First-principles data

crystal, case, method, remark, result
Ge-I, "manganese interstitial, net spin 5 μB at charge +2 and 4 μB at charge +1", HSE06, -, transition level above valence band (+2/+1) 0.47 eV; transition level below conduction band (+2/+1) 0.32 eV
"atomic F adsorbed on Co(0001), with a full layer of H in fcc hollows", "coverage 1.19 per nm², reacted: HF (with H from the surface, unbound)", RPBE, not checked against measurements; other products may be lower, reactive adsorption energy from the gas (negative if exothermic) -3.48 eV
amorphous indium gallium zinc oxide with an atomic ratio of In:Ga:Zn = 1:2:1, "Zn atom (with a share of the trapped electrons; neighbours O at 1.94, 1.96 and 2.12 Å; nearest metal In at 2.57 Å; 2.65 Å from the defect) at interstitial H (charge -1; as a hydroxyl; nearest metals Ga at 2.5 Å, Ga at 2.6 Å, Zn at 2.6 Å, In at 2.8 Å and Ga at 2.8 Å)", r2SCAN ΔSCF, "not checked against measurements; a learned potential made the glass; it may ionize in a larger cell; metals trap two of the electrons, and in HSE06 such forms are almost never as stable as charge +1; without the cell's charged background, about 0.2 eV higher per unit of positive charge", core-level Zn 2p binding-energy shift (relative to its element's mean in the defect-free film) -0.60 eV
adsorbate-free In2O3(111) (bixbyite), "ligand transfer O* + TiF4 → O-TiF3* + F*, which hands F to a top In atom (originally bonded to 5 O), 1.78 nm² cell", RPBE//r2SCAN+rVV10, not checked against measurements, adsorption energy before reaction (negative if bound) -0.52 eV